Simulation summary

compound & symmetry & case & theory & DOS within ~0.2 eV of E$_{F}$ [states/eV per atom] \\
\hline
(110) Li2 Pt1 Sb1 surface & No. 216 & t$_{film}$ = 9.0 Å & DFT (PBE) & 0.290 \\